{"formula": "amorphous InGaZnO4 (cooled at 270 K/ps)", "case": "O atom (bonded to 1 In, 1 Ga and 1 Zn at 1.84 to 2.07 Å), defect-free, quenched sample 2", "xc": "HSE06 on r2SCAN geometries", "remark": "such values missed their lab check; a learned potential made the glass", "C_Q(¹⁷O) [MHz]": 3.29}
{"formula": "polar o-ZrO2 with 6.25% of the cations replaced by Sr and 3.12% of the O sites left vacant as compensation", "case": "mechanically free, single Zr30Sr2O62 SQS, monodomain, long axis as 1, polarization as 3, sign of P taken from the fluorite reference", "xc": "LDA", "remark": "not checked against measurements", "piezoelectric tensor element e33 [C/m²]": -1.73, "piezoelectric tensor element e31 [C/m²]": -0.70, "piezoelectric tensor element e32 [C/m²]": -1.95, "piezoelectric tensor element e15 [C/m²]": -0.14, "piezoelectric tensor element e24 [C/m²]": 0.64}
{"formula": "clean (010)-oriented NiSi surface (Pnma convention, b shorter than a and c)", "case": "surface Si atom (bonded to 4 Ni and Si, and to Cl of the adsorbate; 0.1 Å above the adsorbate-free surface's top heavy atom) beside reacted HCl (split into Cl (on Si) and H (on Si)), θ = 0.89 nm⁻²", "xc": "r2SCAN on r2SCAN+rVV10 geometries", "remark": "the thin slab distorts; the surface is metastable, as it has a lower form; other products may be lower", "ground-state q_Bader(Si) [e]": 0.89, "Bader charge of Si with the core hole (hole charge included) [e]": 0.11}
{"formula": "molybdenum", "sg": "Im-3m, No. 229", "case": "substitutional Ru impurity (Ru_Mo)", "xc": "LAK + defect scattering theory", "Δρ_0/c in the dilute limit [μΩ cm per at.%]": 2.60}
{"formula": "native copper oxide modeled as Cu2O(100) with 5.6 bridging OH nm⁻²", "case": "reaction O-H* + Hf(NMe2)4 → O-Hf(NMe2)3* + HNMe2 (Hf(NMe2)4 = tetrakis(dimethylamido)hafnium) at a full inhibitor layer of bis(dimethylamino)dimethylsilane (bound by SiMe2(NMe2)2 + H* → SiC4H12N* + C2H7N; 1.4 per nm²), less one molecule per cell,, supercell area of 1.43 nm²", "xc": "rev-vdW-DF2//r2SCAN+rVV10", "remark": "not checked against measurements; the separated products may be too high", "E(separated products) − E(separated reactants) [eV]": -1.58}
{"formula": "amorphous InGaO_x (In/Ga = 1/2)", "case": "O atom (bonded to 1 In and 2 Ga; 3.21 Å from the defect) at an O vacancy (charge 0; the missing O was bonded to 2 In and 1 Ga; nearest metals Ga at 1.6 Å, In at 1.9 Å, In at 2.4 Å, Ga at 3.0 Å and Ga at 3.4 Å)", "xc": "LAK on r2SCAN geometries", "remark": "such values missed their lab check; a learned potential made the glass", "C_Q(¹⁷O) [MHz]": 5.53}
{"formula": "aqueous conversion of [Ge(HO2)2(OH)4]²⁻ (octahedral, singlet, ligand bound by 2 O, protonated at O ×2) to [Ge(HO2)(O2)(OH)3]²⁻ (trigonal bipyramidal, singlet, ligand bound by 2 O, protonated at O)", "case": "balanced by liquid water; ligand, in any protonation state: peroxide", "xc": "r2SCAN-D4/SMD//B3LYP-D4 with no outer waters", "remark": "not checked against measurements", "standard free energy change ΔG° at 25 °C [kJ/mol]": 14.2}
{"formula": "sinoite (disilicon dinitride oxide)", "case": "N on the O site (N_O), charge 0, spin 1/2, about Cs symmetry, nucleus: O with 2 Si at 1.62 Å, 5.19 Å from the atom with the most spin, mean of 2 alike", "xc": "r2SCAN on HSE06 geometries", "electric quadrupole interaction constant eQV_zz/h of O-17 [MHz]": -5.06, "atomic spin population (Voronoi partitioning) [electrons]": 0.003}
{"formula": "freestanding (001)-oriented ZrO2 thin film 6 cation layers thick, cut from the ferroelectric orthorhombic Pca2_1 phase", "case": "slab at +3% equibiaxial strain, polar axis along [001], coverage of 1 OH⁻ (positive face) and 1 H⁺ (negative face) per 28 Å²", "xc": "one-shot HSE06 on r2SCAN+rVV10 orbitals and geometries", "remark": "not checked against measurements", "ΔE_bulk of the parent crystal at the same strain vs. the strain-free m-phase (P21/c) [meV per cation]": 143.3}
{"formula": "bare cobalt(0001)", "case": "(dimethylamino)trimethylsilane adsorbed, 10 Pa gas pressure, 0.84 nm² cell", "xc": "transition-state theory on rev-vdW-DF2//r2SCAN+rVV10", "remark": "this method missed its lab check on desorption", "log10 of the equilibrium fractional coverage by the intact molecule at 250 °C, ignoring reactions": -6.7}
{"formula": "hafnium zirconate", "sg": "Pc, No. 7", "case": "Au replacing Hf (Au_Hf), alloy with ordered site occupancies, energetically preferred defect structure taken separately for each charge", "xc": "DD-r2SCAN", "remark": "not checked against measurements", "Ω_rel at q = 0 [Å3]": 1.2}
{"formula": "an O vacancy in amorphous In-Zn oxide (In:Zn = 2:1)", "xc": "HISS", "remark": "a learned potential made the glass; leaves out levels buried in the valence band; some of its traps are shallow in r2SCAN, and may ionise in a larger cell", "scatter (standard deviation) over sites of the occupied Kohn-Sham defect level, q = 0 [eV]": 0.42}